Calculated properties

According to MACE-MPA-0 (machine-learned potential), SnTaSr2O6 (P4/mmm, tetragonal) has an elastic constant C44 of 55.26 GPa.
According to DFT (PBE), SnVS4 (Cmmm, orthorhombic) has a theoretical band gap Eg of 0.00 eV.
At the PET-OMat-S (machine-learned potential) level, Pd2PtZrSi4 (Pm, monoclinic) (P = 8 GPa) shows a volume per atom of 14.8 Å³/atom.
At the revPBE level, MoLa2N2O2 (P-6m2, hexagonal) (P = 10 GPa) (remark: doubtful) shows a total magnetic moment per atom of 0.16 Bohr magnetons per atom.
At the EAM (force field) level, AlNi2Ag (P3m1, trigonal) (-1.2% (10-10) biaxial strain) shows an elastic strain energy of 2.092 meV/atom and an average in-plane normal stress (+ tensile, − compressive) of -1.998 GPa.
According to rSCAN, V2CGe (P63/mmc, hexagonal) has a volume per atom of 11.7 Å³/atom.
According to PET-MAD-S 1.6 (machine-learned potential), HfTi2CN2 (Imm2, orthorhombic) has a volume per atom of 10.6 Å³/atom.
At the r2SCAN+D3(BJ) level, Mo3NbS8 (Pmm2, orthorhombic) (+3% uniaxial deformation along [001]) shows a DOS near EF (about ±0.4 eV) of 0.218 states/eV per atom, an elastic strain energy of 9.840 meV/atom and a uniaxial stress (+ tensile, − compressive) of 5.846 GPa.
According to LDA+U, Li2MnFeO4 (P2) has a maximum atom-resolved spin moment of 3.753 μ_B.
At the PBE+U level, AlV2Ba3O9 (Cm, monoclinic) shows an enthalpy of formation of -2.98 eV/atom.
At the DFT (PBEsol) level, Ta3Nb3Sn2 (Pmm2) (-1% uniaxial strain along [100]) shows a distance from Nb to its farthest first-shell neighbor of 3.266 Å and an average transverse strain of 0.278 %.
At the r2SCAN meta-GGA level, vanadium mononitride (P63mc, hexagonal) (remark: doubtful: it includes the strain energy of another functional's geometry) shows an E − E(WC-type) of 393.1 meV/atom.
At the DFT (PBE) level, PbBa3O (Pm-3m, cubic) (constrained to the Sr3PbO lattice) shows a theoretical band gap Eg of 0.00 eV.
At the rev-vdW-DF2 level, Sn2Au3Pd3 (R-3m, rhombohedral) shows a DOS near EF (about ±0.2 eV) of 0.438 states/eV per atom.
According to SevenNet-0+D3(BJ) (machine-learned potential), Zr2LaKO6 (P4/mmm, tetragonal) has an elastic constant C44 of 62.18 GPa, a Poisson's ratio (Voigt–Reuss–Hill average) of 0.293, a polycrystalline longitudinal sound velocity of 7.133 km/s, a vt (polycrystal) of 3.861 km/s and a Debye temperature (elastic) of 527.8 K.
At the DFT (PBEsol) level, antiperovskite PdFe3N shows a DOS near EF (about ±0.2 eV) of 0.895 states/eV per atom, a DOS spin polarization near EF of -56.32 % and a maximum atom-resolved spin moment of 2.500 μ_B.
At the GW (G0W0@PBE) level, Al2InSb3 (P3m1, trigonal) shows a theoretical minimum direct band gap of 1.073 eV.
At the revPBE level, ZnBe3O4 (I-42m, tetragonal) shows a theoretical band gap Eg of 4.34 eV.
According to DFT (PBEsol), Cr3Si-type PtNb3 (P = 8 GPa) has a lowest optical phonon frequency at Γ (imaginary shown as negative) of 73.65 1/cm.
At the PBE+U level, Sm2Eu3Sb3 (P63/mcm, hexagonal) shows a volume per atom of 32.5 Å³/atom.
At the DFT (PBE) level, Rh2O3(III)-type indium(III) oxide (+1.5% (001) biaxial strain) shows a distance from O to its farthest first-shell neighbor of 2.333 Å and an out-of-plane strain normal to (001) of -1.471 %.
At the DFT (PBEsol) level, Sn2Cu3Ni3 (Pm, monoclinic) (uniaxially strained by +1.5% along [001], zero transverse strain) shows a DOS near EF (about ±0.2 eV) of 0.517 states/eV per atom, an elastic strain energy of 1.892 meV/atom and a uniaxial stress (+ tensile, − compressive) of 3.175 GPa.
At the r2SCAN+rVV10 level, Ni2ThP2 (P4/nmm, tetragonal) (remark: doubtful: it includes the strain energy of another functional's geometry) shows an enthalpy of formation of -1.10 eV/atom.
According to DFT (PBE), NiLuSi3 (Cmmm, orthorhombic) has a maximum atom-resolved spin moment of 0.000 μ_B.